Calculated properties

Compound & Case & Functional & Remark & Fluorine-titanium distance in the transition-state geometry, for the bond that forms [angstrom] & Molybdenum-oxygen distance in the transition-state geometry, for the bond that forms [angstrom] & Interatomic Mo-F distance in the activated complex (bond cleaved by the reaction) [angstrom] & Lower limit of the imaginary vibrational frequency at the transition state [cm-1] \\
\hline
clean TiO$_2$(110) (rutile) & ligand transfer O* + MoF6 → O-MoF5* + F*, which hands F to a top Ti atom (originally bonded to 5 O), periodic surface cell, 1.15 nm² in area & r2SCAN+rVV10 & sensitive to the slab's thickness & 2.22 & 3.00 & 1.91 & 35 \\